First-principles data

amorphous SiO2 bearing 4.1 fluorine atoms per square nanometer, C atom (bonded to 3 H and N; one of 2 alike) of intact adsorbed HNMe2, surface coverage 0.69 nm⁻² by PBEsol ΔSCF on r2SCAN+rVV10 geometries (remark: not checked against measurements; one small patch, and a learned potential made the glass; the surface is metastable, as it has a lower form) -> core-level C 1s binding-energy shift (relative to C bonded to 3 H and N in gaseous HNMe2) 0.87 eV
bare Pd(111), C atom (bonded to 3 H and C; one of 2 alike) of intact adsorbed iPrOH, coverage 0.95 per nm² by r2SCAN ΔSCF on r2SCAN+rVV10 geometries (remark: not checked against measurements) -> core-level C 1s binding-energy shift (relative to C bonded to 3 H and C in gaseous iPrOH, a mean over 2 such atoms, after adding the adsorbate-free surface's work function) -1.09 eV, initial-state part of the C 1s shift (relative to C bonded to 3 H and C in gaseous iPrOH, a mean over 2 such atoms, after adding the adsorbate-free surface's work function) 1.17 eV, final-state (screening) part of the C 1s shift (relative to C bonded to 3 H and C in gaseous iPrOH, a mean over 2 such atoms, after adding the adsorbate-free surface's work function) -2.26 eV
hydroxylated monoclinic ZrO2(-111), with 4.5 bridging OH per nm², C atom (bonded to 3 H and Al; C-Al 1.97 Å) of intact adsorbed AlMe2Cl, coverage 0.75 per nm² by PBEsol ΔSCF on r2SCAN+rVV10 geometries (remark: not checked against measurements; partly dissociated, with a bond stretched by over 18%; a bond of the surface opens) -> core-level C 1s binding-energy shift (relative to C bonded to 3 H and Al in gaseous AlMe2Cl) -2.10 eV
Ge(100)-2×1 surface saturated with H–Ge–Ge–OH dimers, all oriented the same way within a row, C atom (in C4H13N2Si; bonded to 3 H and N; one of 4 alike) of the adsorbed product of the step O-H* + SiH(NMe2)3 → O-SiH(NMe2)2* + HNMe2, surface coverage 0.78 nm⁻² by r2SCAN ΔSCF on r2SCAN+rVV10 geometries (remark: not checked against measurements; the product may have lower forms) -> core-level C 1s binding-energy shift (relative to C bonded to 3 H and N in gaseous SiH(NMe2)3) -0.54 eV, initial-state part of the C 1s shift (relative to C bonded to 3 H and N in gaseous SiH(NMe2)3) 0.49 eV, final-state (screening) part of the C 1s shift (relative to C bonded to 3 H and N in gaseous SiH(NMe2)3) -1.03 eV
bare cubic TaN(100), distorted, C atom (bonded to 3 H and Ga) of intact adsorbed GaMe3, coverage 0.65 per nm² by PBEsol ΔSCF on r2SCAN+rVV10 geometries (remark: not checked against measurements; the thin slab distorts; the surface is metastable, as it has a lower form; the slab is probably too thin, so it may be 0.4 eV off) -> core-level C 1s binding-energy shift (relative to C bonded to 3 H and Ga in gaseous GaMe3, after adding the adsorbate-free surface's work function) -1.73 eV
bare C54-TiSi2(001), C atom (bonded to 3 H and C; one of 6 alike) of intact adsorbed SiH2(NHtBu)2, coverage 0.64 per nm² by r2SCAN ΔSCF on r2SCAN+rVV10 geometries (remark: not checked against measurements; the thin slab distorts; the surface is metastable, as it has a lower form; at best metastable, as a reacted form is lower; the hole is probably overscreened in this small cell) -> core-level C 1s binding-energy shift (relative to C bonded to 3 H and C in gaseous SiH2(NHtBu)2, after adding the adsorbate-free surface's work function) -0.95 eV, final-state (screening) part of the C 1s shift (relative to C bonded to 3 H and C in gaseous SiH2(NHtBu)2, after adding the adsorbate-free surface's work function) -1.75 eV
bare (110) surface of rutile TiO2, C atom (in CH3O; bonded to 3 H and O) of the adsorbed product of the step MeOH → OMe* + H* (MeOH dissociates at a bond to H), surface coverage 0.87 nm⁻² by r2SCAN ΔSCF on r2SCAN+rVV10 geometries (remark: not checked against measurements; the product may have lower forms) -> core-level C 1s binding-energy shift (relative to C bonded to 3 H and O in gaseous MeOH) -0.58 eV, initial-state part of the C 1s shift (relative to C bonded to 3 H and O in gaseous MeOH) 1.31 eV, final-state (screening) part of the C 1s shift (relative to C bonded to 3 H and O in gaseous MeOH) -1.89 eV
hydroxylated monoclinic HfO2(-111) surface (2.3 terminal OH/nm², 2.3 bridging OH/nm²), C atom (in C11H19O2; bonded to 3 H and C; one of 6 alike) of reacted 2,2,6,6-tetramethyl-3,5-heptanedione (enol) (split into C11H19O2 (on Hf) and H (on O)), surface coverage 0.57 nm⁻² by PBEsol ΔSCF on r2SCAN+rVV10 geometries (remark: not checked against measurements; other products may be lower) -> core-level C 1s binding-energy shift (relative to C bonded to 3 H and C in gaseous Hthd, a mean over 6 such atoms) -0.50 eV